Calculated properties

alpha-Al2O3 (R-3c), C on Al's site next to Y on Al's site, charge +2, spin 1/2, about C1 symmetry / DD-PBE0 on HSE06 geometries / net spin on all the Al atoms -0.02 electrons / net spin on all the C atoms 0.00 electrons / net spin on all the O atoms 1.02 electrons / net spin on all the Y atoms 0.00 electrons
hydrogen interstitial near the heterointerface of an amorphous HfO$_{2}$ film on amorphous SiO$_{2}$, 1.8 Å into the amorphous HfO2 from interface 1, bonded to 1 O at charge +1, bonded to 2 Hf at charge -1 / TASK (remark: one site in one model; a metastable level in HSE06; the H stays a proton, with its electrons on the stack's own atoms; not converged with the cell's size; the same calculation in HSE06 missed its lab check) / transition level above valence band of amorphous HfO2 (0/-1) 2.25 eV
SiC (P63mc), recoiling C atom, 4H polytype, on one of the polytype's inequivalent sites, bonded to 4 Si, 192-atom cell at 0 K, kicked about 3° off [10-10], 59° from pointing at a bonded neighbour, on a line that passes 0.7 Å from the Si atom 3.5 Å ahead, one trajectory after a recoil of 32.6 eV / r²SCAN molecular dynamics / kinetic energy of the struck atom (at 24.41 fs) 5.61 eV / kinetic energy of the struck atom (at 36.66 fs) 1.56 eV / kinetic energy of the struck atom (at 53.38 fs) 0.29 eV / kinetic energy of the struck atom (at 82.24 fs) 0.78 eV / kinetic energy of the struck atom (at 120.58 fs) 0.27 eV / kinetic energy of the struck atom (at 181.03 fs) 0.02 eV
amorphous In-Zn oxide (In:Zn = 5:1), O atom (bonded to 3 In; to 4 In without the defect; 3.59 Å from the defect) at interstitial H (charge -1; as a hydroxyl; nearest metals In at 2.6 Å, In at 2.7 Å, In at 2.7 Å, In at 3.0 Å and In at 3.1 Å) / r2SCAN meta-GGA (remark: not checked against measurements; a learned potential made the glass; it may ionize in a larger cell; metals trap two of the electrons, and in HSE06 such forms are almost never as stable as charge +1; includes a lasting rearrangement of the glass; without the cell's charged background, about 0.2 eV higher per unit of positive charge; with the core hole its sign may differ) / initial-state O 1s binding-energy shift (relative to its element's mean in the defect-free film) -0.81 eV / initial-state O 1s binding-energy shift (relative to the same atom without the defect) -1.09 eV
initially clean TiO$_{2}$-terminated tetragonal SrTiO$_{3}$(001) slab with 2.5 HF per square nanometre adsorbed, 1.21 nm² cell / HSE06//r²SCAN+rVV10 (remark: a rebuilt layer, which a real surface needn't reach) / highest occupied level of the slab's upper half (relative to vacuum) -7.54 eV / lowest unoccupied level of the slab's upper half (relative to vacuum) -4.07 eV
thermal ALD of Ru on Ru(10-11) from Ru(Me-amd)2(CO)2, then H2O, doses: 10 Pa for 2 s then 100 Pa for 10 s, with 5 s purges, Me-amd: N,N'-dimethylacetamidinate / a mean-field microkinetic model on r²SCAN+rVV10//rev-vdW-DF2 (worse than guessing on published processes) (remark: this model missed its lab check; the precursor already loosens a ligand as it lands; the model has no sink for the precursor's carbon, so any that stays limits growth; self-limited growth, with solid C favoured) / net Ru growth per cycle (200 °C) 0.93 atoms/nm²
B diffusion along the coincidence interface of Rh(111) with TiN(001), matched at 16:11 surface cells, rotated by 4.3°, TiN strained by 2.4% and -0.8% / DFT (PBEsol) (remark: the same calculation in r2SCAN missed its lab check; an idealized interface) / segregation energy from its most stable site in bulk Rh (negative if bound) -1.23 eV
m-zirconium dioxide, nitrogen-on-oxygen substitution, on the O site with 3 Zr neighbours at a mean 2.09 Å, net spin 0 μB at charge +1 and 1 μB at charge 0 / DD-r²SCAN (remark: one charge is never the lowest (negative U)) / transition level above valence band (+1/0) 2.12 eV / transition level below conduction band (+1/0) 3.89 eV
monoclinic hafnia, scandium-on-hafnium substitution neighboring a silicon-on-hafnium substitution, in its lowest form at each charge / HSE06 hybrid DFT (remark: the supercell may bias an open shell's anisotropy; not checked against measurements) / change in formation energy at a hydrostatic volume change of -1.5% (charge -2, Fermi level at the valence band top) 110 meV / change in formation energy at a hydrostatic volume change of +1.5% (charge -2, Fermi level at the valence band top) -80 meV / change in formation energy at -2% biaxial strain in the (001) plane (charge -2, Fermi level at the valence band top) 161 meV / change in formation energy at +2% biaxial strain in the (001) plane (charge -2, Fermi level at the valence band top) -200 meV / change in formation energy at -1% strain under uniaxial stress along [100] (charge -2, Fermi level at the valence band top) 120 meV / change in formation energy at +1% strain under uniaxial stress along [100] (charge -2, Fermi level at the valence band top) -121 meV
InP (indium(III) phosphide), tungsten-on-indium substitution, neutral, 1 unpaired electron, 1e20 defects/cm³, 300 K, relaxation-time approximation / HSE06 (partly with r²SCAN force constants) + T-matrix and Boltzmann transport (remark: the same calculation in r2SCAN missed its lab check; leaves out scattering by the defect's spin or reorientation; from a small supercell, whose images affect the defect strongly) / phonon frequency (below which 50% of the heat is carried) 1.3 THz / phonon mean free path (below which 50% of the heat is carried) 530 nm
loss of one H atom from adsorbed Hf(NH$_{3}$)Br$_{2}$ to the Hf/N-terminated HfN(100) surface, leaving Hf(NH$_{2}$)Br$_{2}$* and H* / rev-vdW-DF2 (remark: this method puts whole depositions too far uphill) / reaction energy (each species adsorbed separately) -1.03 eV
BP (space group F-43m) doped with Si to 1.3×10²¹ cm⁻³ (3.12% substitution of B), periodic array of neutral dopants, at the undoped r2SCAN lattice, no spin-orbit coupling / r2SCAN meta-GGA (remark: the same calculation in HSE06 missed its lab check) / Fermi level above the valence band edge 1.639 eV / optical effective mass of the electrons 0.422 m_e / unscreened plasma energy 2.09 eV